Simulation summary

Q: What does GGA-PBEsol give for a cubic TiH₂(111) slab (10.2 Å film) (remark: doubtful: it includes the strain energy of another functional's geometry)?
A: The surface energy is 1.59 J/m².

Q: What does GGA-PBEsol give for a C11b Hf₂Cu(001) slab (22.0 Å film)?
A: The density of states within about 0.2 eV of the Fermi level is 1.107 states/eV per atom.

Task: estimate the rev-vdW-DF2 result for B substituting for Ge (site 3 of 4) in Ge4SSe3 (Pm) (1 in 16) (remark: doubtful).
Answer: net spin moment of the cell 0.390 μB and largest spin moment on one atom 0.052 μB

Task: estimate the GGA-PBEsol result for a SrNi₂As₂(101) slab (I4/mmm) (11.4 Å film).
Answer: surface energy 0.90 J/m²

Q: What does GGA-PBEsol give for MgZn2Te3 (P3m1)?
A: The lattice constant a is 4.364 Å and the lattice constant c is 10.79 Å.

Task: estimate the r²SCAN result for a rock-salt HfN(001) slab (Fm3̄m) (4.5 Å film).
Answer: density of states within about 0.2 eV of the Fermi level 0.470 states/eV per atom

Q: What does LDA (VWN) give for B1 KH?
A: The calculated band gap is 3.06 eV.

Task: estimate the SevenNet-0 (machine-learned potential) result for Mg_Ca⁰ in CaMg₂Bi₂ (P3̄m1) (30-atom cell, from the pure elements).
Answer: formation energy 1.73 eV

Q: What does PET-MAD-S 1.6 (machine-learned potential) give for Hf₃ScN₄ (Pm3̄m)?
A: The formation energy is -2.04 eV per atom.

Task: estimate the GGA-PBEsol result for PdNiSi₂ (Pmc2₁).
Answer: volume 13.2 Å³ per atom

Task: estimate the GGA-PBEsol result for the (11-20) surface of Si2GeSn (P3m1) (6.1 Å film, hydrogen-capped).
Answer: ionization potential 5.06 eV

Task: estimate the r²SCAN result for Ta_Mo (next to 6 Mo and 2 W) in WMo₄ (C2/m) (3.57% Ta).
Answer: lattice constant a 13.01 Å, lattice constant b 4.469 Å, lattice constant c 2.736 Å, mean distance from the doped site to its 8 nearest neighbours 2.756 Å and change in volume per atom 0.351 %

Q: What does GGA-PBE give for the (001) surface of CsGaS2-mC16 (C2/c) (11.1 Å film)?
A: The surface energy is 0.36 J/m².

Task: estimate the GGA-PBEsol result for Ga_Pt in PtTe (R3̄m) (1 in 14).
Answer: lattice constant a 3.972 Å, lattice constant c 19.77 Å, mean distance from the doped site to its 6 nearest neighbours 2.703 Å and change in volume per atom 0.067 %

Task: estimate the DFT-LDA result for rock-salt HfC.
Answer: volume 12.0 Å³ per atom

Task: estimate the DFT-LDA result for a (001) film of MoSi2 (about 8 Å thick, with Ge for the outermost Si).
Answer: work function 4.65 eV

Q: What does DFT-LDA give for Ga_Si in beta-Y₂Si₂O₇ (12.5% Ga)?
A: The net spin moment of the cell is 0.971 μB and the largest spin moment on one atom is 0.500 μB.

Task: estimate the MACE-MPA-0 (machine-learned potential) result for the (001) surface of SrPtIn2 (Cmcm) (11.8 Å film).
Answer: surface energy 0.74 J/m²

Q: What does MACE-MPA-0 (machine-learned potential) give for a SrZn₂Sb₂(112̄0) slab (P3̄m1) (9.0 Å film)?
A: The surface energy is 0.47 J/m².

Q: What does GGA-PBE give for a SnSi₅C₆(101̄0) slab (P31m) (9.5 Å film)?
A: The ionization potential is 5.81 eV.

Q: What does r²SCAN give for an E-phase TiNiSi(001) slab (10.4 Å film)?
A: The density of states within about 0.2 eV of the Fermi level is 0.732 states/eV per atom.

Q: What does TPSS give for an atomically thin sheet of Bi₂Te₃?
A: The ionization potential is 5.48 eV.

Q: What does r2SCAN+rVV10 give for a PbCdSSe(112̄0) slab (R3m) (10.4 Å film)?
A: The calculated smallest direct gap is 2.108 eV.

Q: What does GGA-PBE give for AlAg₃ (Pm3̄m)?
A: The density of states within about 0.4 eV of the Fermi level is 0.304 states/eV per atom, the shear modulus (Hill average) is 26.97 GPa, the Young's modulus (Hill average) is 74.01 GPa, the energy of mixing from Al and Ag in the Fm-3m structure is -52.63 meV/atom, the Poisson's ratio (Hill average) is 0.372 and the longitudinal speed of sound in a polycrystal is 3.947 km/s.